{"formula": "SiC", "sg": "P63mc", "case": "interstitial O at the C core of the basal 90° Shockley partial, 4H polytype, Burgers vector 1/3⟨1-100⟩, line along ⟨11-20⟩, glide plane (0001), core structure: glide set, with the double-period reconstruction, one defect per 12.3 Å of line", "xc": "HSE06 on r²SCAN geometries", "remark": "not checked against measurements", "equilibrium charge state q at the dislocation core for EF = E_VBM + Eg/2 [e]": 1, "most stable charge state in the bulk with the Fermi level at mid-gap [e]": 0.00, "ε(+2/+1) − E_VBM,bulk at the core [eV]": 0.84, "ε(+1/-2) − E_VBM,bulk at the core [eV]": 2.72, "charge transition level ε(0/-2) in the bulk, relative to the VBM [eV]": 2.50}
{"formula": "one excess Ti atom in organosilicate low-k dielectric (SiCOH) with 1/4 of bridges as CH2", "case": "EF halfway between the valence and conduction band edges", "xc": "r²SCAN+rVV10 on r²SCAN geometries", "remark": "not checked against measurements; the glass is a bond-switching model", "equilibrium charge state [e]": 1}
{"formula": "BAs (boron arsenide)", "sg": "F-43m", "case": "Cd substituting for B at the B core of a 30° Shockley partial, Burgers vector 1/6⟨112⟩, line along ⟨110⟩, glide plane (111), core structure: glide set, with its core atoms paired along the line, one defect per 13.5 Å of line", "xc": "HSE06 on r²SCAN geometries", "remark": "not checked against measurements", "equilibrium charge state q at the dislocation core for EF = E_VBM + Eg/2 [e]": -1, "most stable charge state in the bulk with the Fermi level at mid-gap [e]": -1, "charge transition level ε(0/-1) in the bulk, relative to the VBM [eV]": 0.25}
{"formula": "AlP (aluminum phosphide)", "sg": "F-43m", "case": "substitutional Zn on the Al site at the P-core 30° Shockley partial, Burgers vector 1/6⟨112⟩, line along ⟨110⟩, glide plane (111), core structure: glide set, with its core atoms paired along the line, one defect per 15.5 Å of line", "xc": "HSE06 on r²SCAN geometries", "remark": "not checked against measurements", "equilibrium charge state q at the dislocation core for EF = E_VBM + Eg/2 [e]": -1, "most stable charge state in the bulk with the Fermi level at mid-gap [e]": -1, "charge transition level ε(0/-1) in the bulk, relative to the VBM [eV]": 0.19}
{"formula": "C", "sg": "Fd-3m", "case": "C vacancy at the 30° Shockley partial, Burgers vector 1/6⟨112⟩, line along ⟨110⟩, glide plane (111), core structure: glide set, with its core atoms paired along the line, one defect per 10.1 Å of line", "xc": "HSE06 on r²SCAN geometries", "remark": "not checked against measurements", "equilibrium charge state q at the dislocation core for EF = E_VBM + Eg/2 [e]": -1, "most stable charge state in the bulk with the Fermi level at mid-gap [e]": -1, "ε(+1/0) − E_VBM,bulk at the core [eV]": 0.75, "ε(0/-1) − E_VBM,bulk at the core [eV]": 2.49, "ε(-1/-2) − E_VBM,bulk at the core [eV]": 4.08, "charge transition level ε(+2/+1) in the bulk, relative to the VBM [eV]": 0.24}
{"formula": "an extra Co atom in hydrogenated amorphous carbon (a-C:H) with 36% H", "case": "Fermi level at mid-gap", "xc": "HSE06 on r²SCAN geometries", "remark": "not checked against measurements; the glass is a bond-switching model; charge or spin leaves the guest in some cells", "equilibrium charge state [e]": 0.00}
{"formula": "InP (indium phosphide)", "sg": "F-43m", "case": "interstitial Li at the P-core 90° Lomer dislocation, Burgers vector 1/2⟨110⟩, line along ⟨110⟩, glide plane (001), core structure: 5/7 ring, one defect per 16.7 Å of line", "xc": "HSE06 on r²SCAN geometries", "remark": "not checked against measurements; the crystal between the cell's cores is strongly sheared", "equilibrium charge state q at the dislocation core for EF = E_VBM + Eg/2 [e]": 1, "most stable charge state in the bulk with the Fermi level at mid-gap [e]": 1}